Calculated properties

DFT-r2SCAN predicts that Sr2FeInO5 (Ima2) has a net magnetization of 0.0 Bohr magnetons per atom.
r2SCAN+U predicts that Cr2O3F (P1) has a ΔHf of -2.3 eV per atom.
DFT-r2SCAN predicts that Ag4Ti7 (I4/mmm) has a net magnetization of 0.0 Bohr magnetons per atom.
PBEsol, Reuss's bound at 300 K gives C14 Al2Zr (P6_3/mmc) a BR (300 K, PBEsol) of 115.4 GPa.
DFT-r2SCAN gives PdIrCo6 (Fm-3m) a cell volume per atom of 12 Å³/atom.
r2SCAN+rVV10 gives TaI2Cl2 (Immm) a density of 5.57 g/cc, an energy above the convex hull of competing phases of -18 meV per atom and a cohesive energy of the solid of 3.89 eV per atom.
DFT-PBE predicts that Ag2MgI4 (Fd-3m) has a cell volume per atom of 35 Å³/atom.
r2SCAN+U predicts that Fe3LiO5 (P2_1) has a cell volume per atom of 13 Å³/atom.
DFT-PBE gives AuRb (Fm-3m) a theoretical band gap of 2.3 eV.
derived from the RPA on formation and cohesion (on PBEsol's orbitals) predicts that CaNaBN2 (Cmcm) has an E_form(RPA) normalised by the number of N atoms of -2.49 eV.
DFT-PBE predicts that ScBO3 (R32) has a ΔHf of -2.9 eV per atom.
DFT-r2SCAN predicts that NaKO (P4/nmm) has a theoretical Eg^dir of 3.19 eV.